First-principles data

We ran optB86b-vdW on r2SCAN geometries on solute Al atoms in IrO₂ (P4₂/mnm) (Δμi ≤ 0 and vacancy E_f ≥ 0 as the only bounds on the rich limits, no limits from other compounds) (remark: the same calculation in r2SCAN missed its lab check) and found that its equilibrium Ea for Ir-vacancy-assisted diffusion from the ground-state site, Ir-rich is 7.60 eV and its activation energy for Ir-vacancy-mediated diffusion at equilibrium under O-rich conditions, referenced to the most stable site is 4.76 eV.